Task: estimate the PBEsol result for B substituting for C (next to 2 Ta, 1 W and 3 Zr) in Zr3Ta2WC6 (space group P1) (1 in 18).
Answer: N(E) within ~0.4 eV of E_F 0.307 states/eV per atom

Q: What does SOGGA11 give for a neutral native Sc interstitial (Sc_i) in Mn2Sc2CSi2 (space group #139) (simulation box of 35 atoms)?
A: The N(E) within ~0.4 eV of E_F is 0.854 states/eV per atom, the spin polarization near the Fermi level is -2.82 % and the maximum local spin moment is 0.546 Bohr magnetons.

Task: estimate the HSE06 result for Sn-site Ga (Ga_Sn) in SnInAg6 (space group #187) (1 in every 6 substituted).
Answer: N(E) within ~0.4 eV of E_F 0.252 states/eV per atom

Task: estimate the LDA result for Fe substituting for Ni (8-fold site) in Ti3Ni4 (space group R-3) (1 in 16).
Answer: N(E) within ~0.4 eV of E_F 0.917 states/eV per atom

Q: What does r2SCAN+SOC give for Ba substituting for Ca in Ca2CoC (space group I-42d) (1 in 12)?
A: The N(E) within ~0.4 eV of E_F is 0.588 states/eV per atom.

Q: What does v2-sregTM give for neutral antisite Mo on the Te sublattice (Mo_Te) (site 3 of 4) in VMo3Te8 (space group #44) (simulation box of 24 atoms)?
A: The N(E) within ~0.4 eV of E_F is 0.471 states/eV per atom, the spin polarization near the Fermi level is -10.19 %, the total spin moment per cell is 1.739 Bohr magnetons and the maximum local spin moment is 0.919 Bohr magnetons.

Task: estimate the HSE06 result for a neutral In vacancy (site 2 of 2) in In2NAs (space group Pmc21) (32-atom cell).
Answer: N(E) within ~0.4 eV of E_F 0.182 states/eV per atom

Q: What does vdW-DF2 give for a neutral vacancy on the Ni sublattice (V_Ni) (next to 4 Fe and 8 Ni) in Ni5Co4Fe4 (space group #87) (simulation box of 26 atoms)?
A: The N(E) within ~0.4 eV of E_F is 1.046 states/eV per atom, the spin polarization near the Fermi level is -49.64 %, the total spin moment per cell is 38.84 Bohr magnetons and the maximum local spin moment is 2.695 Bohr magnetons.

Task: estimate the r²SCAN result for neutral antisite Rh on the Yb sublattice (Rh_Yb) in Rh2Yb (space group #227) (simulation box of 24 atoms) (remark: 4f moments left out).
Answer: N(E) within ~0.4 eV of E_F 1.047 states/eV per atom, spin polarization near the Fermi level -10.19 % and maximum local spin moment 0.977 Bohr magnetons

Task: estimate the PBEsol result for neutral antisite W on the Pd sublattice (W_Pd) (site 1 of 5) in Sn3Pd12W (space group #123) (simulation box of 32 atoms).
Answer: N(E) within ~0.4 eV of E_F 0.527 states/eV per atom

Task: estimate the WC result for Sr2ScCuO6 (space group Fm-3m).
Answer: N(E) within ~0.4 eV of E_F 0.512 states/eV per atom

Task: estimate the revTPSS result for In2PtLi (space group #225).
Answer: N(E) within ~0.4 eV of E_F 0.232 states/eV per atom

Task: estimate the r²SCAN result for Fe-site Ni (Ni_Fe) in FeTa4P (space group #124) (1 in every 4 substituted).
Answer: N(E) within ~0.4 eV of E_F 0.707 states/eV per atom

Q: What does r2SCAN+D3(BJ) give for Au2Sb (space group #194)?
A: The N(E) within ~0.4 eV of E_F is 0.359 states/eV per atom.

Task: estimate the r2SCAN+SOC result for PdAgSn4 (space group P4/mmm) (remark: doubtful).
Answer: N(E) within ~0.4 eV of E_F 0.450 states/eV per atom

Task: estimate the r2SCAN-L result for ZnNbSc2 (space group #123) (remark: doubtful: the average over energy may be far from the value at the Fermi level itself, and can even change the other way).
Answer: N(E) within ~0.4 eV of E_F 0.902 states/eV per atom

Task: estimate the r2SCAN+rVV10 result for Hf2Mg2SbAs (space group #63).
Answer: N(E) within ~0.4 eV of E_F 0.405 states/eV per atom

Task: estimate the rVV10 result for Br-site S (S_Br) in ordered ZrBr1.5Cl1.5 (space group #189) (1 in every 9 substituted).
Answer: N(E) within ~0.4 eV of E_F 0.230 states/eV per atom

Q: What does BEEF-vdW give for FeHfBa2O6 (space group #225)?
A: The N(E) within ~0.4 eV of E_F is 0.341 states/eV per atom, the spin polarization near the Fermi level is -96.74 % and the maximum local spin moment is 1.641 Bohr magnetons.

Task: estimate the HISS result for Ga-site Li (Li_Ga) in GaPd2Mg (space group #123) (1 in every 8 substituted) (remark: doubtful: it relaxed to a cell whose proportions differ from the given one's by over 8%).
Answer: N(E) within ~0.4 eV of E_F 0.290 states/eV per atom

Task: estimate the r2SCAN-L result for neutral antisite Nb on the Ta sublattice (Nb_Ta) (site 2 of 3) in Nb7Ta5 (space group #65) (simulation box of 24 atoms).
Answer: N(E) within ~0.4 eV of E_F 1.409 states/eV per atom

Task: estimate the vdW-DF result for a neutral vacancy on the Ca sublattice (V_Ca) in Ga2CaSr2Ge2 (space group #71) (simulation box of 35 atoms).
Answer: N(E) within ~0.4 eV of E_F 0.270 states/eV per atom

Task: estimate the BEEF-vdW result for Y6Ge3Se2Te (space group #12).
Answer: N(E) within ~0.4 eV of E_F 0.239 states/eV per atom

Q: What does r2SCAN+D3(BJ)-ATM give for neutral antisite Mo on the W sublattice (Mo_W) (14-fold site) in MoW2Ta (space group #99) (simulation box of 32 atoms)?
A: The N(E) within ~0.4 eV of E_F is 0.417 states/eV per atom.